r²SCAN gives ordered inverse spinel Zn₂TiO₄ a calculated Eg of 2.8 eV. In experiments on Zn2TiO4 (cubic inverse spinel, Fd-3m), the optical gap is 3.44 eV (direct Tauc plot, phase assigned within multiphase powder, diffuse reflectance Tauc plot). TPSS gives Sc₃AuIn₂ [P4/mmm, no. 123] a calculated Eg of 0.0 eV. PBEsol+DMFT predicts that ZrTiFe₂Ir₂Ga₂ [P4̄m2, no. 115] has a calculated Eg of 0.0 eV. GW (G0W0 from r2SCAN) gives wurtzite ZnS [P63mc] a calculated Eg of 3.8 eV. Experiment gives it a band gap of 3.91 eV (2H, 2 K, gap at Gamma). evGW@r2SCAN gives CrFCl₂ [Immm, no. 71] a calculated Eg of 5.7 eV. GW (G0W0 from PBEsol) gives In₄SiS₄ [Cc, no. 9] (+2% uniaxial deformation along [010], cell otherwise fixed) a calculated Eg of 1.0 eV. r2SCAN-L gives α-MoB₂ [P6/mmm, no. 191] (-3% equibiaxial strain in (112̄0)) a calculated Eg of 0.0 eV. When unstrained MoB2 (hexagonal, P6/mmm) is measured, the band gap is 0 eV (metallic, no gap). WC predicts that SrSnSe₂ [P4/mmm, no. 123] has a calculated Eg of 0.0 eV. HSE predicts that Ca₆SnSiO₂ [P4/mmm, no. 123] (ordered P4/mmm structure with 33% unlike-atom pairs) has a calculated Eg of 0.4 eV. HSE gives Mg4HgS2Te3 [Cm] (on the lattice of Cd4HgS2Te3) a calculated Eg of 1.9 eV. r²SCAN gives L12 PuAl₃ (remark: not the ground state) a calculated Eg of 0.0 eV. r2SCAN+D3(BJ) predicts that VZr₂S₃Se₃ [R3, no. 146] has a calculated Eg of 0.0 eV. r²SCAN predicts that CuZnHgBSe₄ [I4̄, no. 82] has a calculated Eg of 0.5 eV. HISS gives LiNbIrAl [F4̄3m, no. 216] a calculated Eg of 1.0 eV. HSE12s+SOC gives Al₃Sb₂Se [Immm, no. 71] (with the lattice vectors of Sc₃Sb₂Se) a calculated Eg of 0.0 eV. M06-SX predicts that Mg₃Cd₂ZnSe₆ [P3m1, no. 156] (with the lattice vectors of Mg₃Cd₂ZnS₆) has a calculated Eg of 2.7 eV.